- bixbyite In2O3, carbon–titanium defect pair (C_O–Ti_In), charge +2, spin 1/2, on the In site with 6 O at a mean 2.19 Å, about C1 symmetry, nucleus: In with 5 O at 2.12 to 2.16 Å, 3.46 Å from the atom with the most spin: PBEsol on HSE06 geometries indium-115 quadrupole coupling constant eQV_zz/h 231 MHz, Voronoi spin population of the atom 0.007 electrons
- monoclinic InGaZnO4 in P2/m, no. 10, vanadium-for-gallium substitution, Ga and Zn ordered in rows, charge 0, spin 1, about Cs symmetry, nucleus: In with 6 O at 2.16 to 2.23 Å, 3.64 Å from the atom with the most spin: PBEsol on HSE06 geometries indium-115 quadrupole coupling constant eQV_zz/h 187 MHz, Voronoi spin population of the atom 0.004 electrons